Simulation summary

Crystal; System; Method; Remark; Result
w-aluminium nitride; Ca–Li complex (Ca_Al–Li_Al), charge 0, spin 1/2, about C1 symmetry; r2SCAN on HSE06 geometries; -; "combined contribution of all aluminum atoms to the net spin magnetisation 0.04 electrons; combined contribution of all calcium atoms to the net spin magnetisation 0.01 electrons; combined contribution of all lithium atoms to the net spin magnetisation 0.04 electrons; combined contribution of all nitrogen atoms to the net spin magnetisation 0.90 electrons"
the reaction Ni(dmap)2* → Ni(CH3N(CH3)CH2C(CH3)O)(dmap)* + H* on Al/Ni-terminated NiAl(110) precovered with 4.9 C2H5 per nm²; 1.64 nm² cell, dmap: 1-dimethylamino-2-propoxide; rev-vdW-DF2; the barrier may be too high, as the path starts above the reactants' lowest state; "C-H bond length in the transition state (breaking bond) 1.95 Å; imaginary frequency of the transition state (magnitude, rigid slab) 162 cm⁻¹; net Bader charge of the adsorbate at the transition state 0.26 e; ΔE_ZPE‡ for the forward reaction -0.19 eV"